According to r2SCAN, PdAgAu in C2 has a unscreened plasma energy of free electrons of 6.26 eV, a least unscreened plasma energy over polarisations of 6.16 eV, a plasmonic quality −ε1/ε2 at 633 nm of 0.43, a sunlight absorbed by an opaque piece of 34 %, a daylight through a 10 nm film of 29 % and a mean interband ε2 from 800 to 2500 nm of 19.
At the r2SCAN level, CrGa2Ru4Sc in P4/mmm shows a unscreened plasma energy of free electrons of 3.46 eV, a least unscreened plasma energy over polarisations of 2.81 eV, a lowest plasmon of 16.78 eV, a sunlight absorbed by an opaque piece of 41 %, a daylight through a 10 nm film of 15 % and a width of hyperbolic range of 0.00 eV.
According to r2SCAN, AuMg4Sn in R-3m has a unscreened plasma energy of free electrons of 5.13 eV, a least unscreened plasma energy over polarisations of 5.03 eV, a lowest plasmon of 10.75 eV, a plasmonic quality −ε1/ε2 at 633 nm of 0.52, a sunlight absorbed by an opaque piece of 38 % and a daylight through a 10 nm film of 52 %.
At the r2SCAN level, AgGa3 in Pm-3m shows a unscreened plasma energy of free electrons of 10.39 eV, a lowest plasmon of 13.64 eV, a plasmonic quality −ε1/ε2 at 633 nm of 1.2, a sunlight absorbed by an opaque piece of 14 %, a daylight through a 10 nm film of 11 % and a mean interband ε2 from 800 to 2500 nm of 37.